Computed values

Calculations on monoclinic Sr2ZnWO6 (010) (space group P2_1/c) (8.4-Å-thick slab) with GGA-PBE yield a specific surface energy of 1.01 J/m^2.